Computed values

formula & space group & functional & density of states at the Fermi energy [per eV per atom] \\
\hline
CaNi$_6$Ga$_4$ & P$\bar{6}$m2 & r2SCAN & 0.46 \\
Pd3AgSb8 & R-3 & r2SCAN & 0.34 \\
Sr$_3$Nb$_2$O$_7$ & I4/mmm & r2SCAN & 0.21 \\
ScAg$_2$In & P6$_3$/mmc & r2SCAN & 0.60 \\
RbAmTe$_4$ & P4/nbm & r2SCAN+rVV10 & 0.47 \\
Chevrel-phase CeMo$_6$Se$_8$ & - & r2SCAN & 0.52 \\
Ca$_8$Pd$_2$Sn & C2/m & r2SCAN & 0.49 \\
Ba2CuZn3Ga4 & P-4m2 & r2SCAN & 0.49 \\
La$_2$Ni$_3$ & Cmcm & r2SCAN & 0.80 \\
Y$_{12}$Zn$_6$Sn & Im$\bar{3}$ & r2SCAN & 0.58 \\
Sc2RhAu & P4/mmm & r2SCAN & 0.57 \\
Hf$_2$RhGa$_3$ & Cm & r2SCAN & 0.46 \\